Within r2SCAN+rVV10, MgBeSn2As4 in I-4 (at 600 K) is found to have a lattice contribution to the thermal conductivity along a within one grain of size 100 nm of 3.7 W/m-K, a single-grain lattice thermal conductivity κl (b axis, 100 nm grain) of 3.7 W/m-K and a lattice thermal conductivity along the c axis within a single 100 nm grain of 3.2 W/m-K.